First-principles data

r²SCAN predicts that the (011) surface of Rb2HgH4 (Fddd) has a surface energy per unit area of 0.17 J m⁻².

r²SCAN predicts that the (110) facet of Ta2Al2GeSi (Amm2) has a surface energy per unit area of 1.57 J m⁻².